Computed values

Q: What does v2-sregTM give for SnMo3Se8 (R-3)?
A: The electronic density of states near the Fermi level (within about 0.4 eV) is 0.448 states/eV per atom, the spin polarisation near the Fermi level is -17.13 % and the largest atomic spin magnetic moment is 1.592 μ_B.

Q: What does LDA give for IrSiGe (Pmn21)?
A: The electronic density of states near the Fermi level (within about 0.4 eV) is 0.373 states/eV per atom and the highest phonon frequency at q = 0 for the cell used in the calculation is 447.9 1/cm.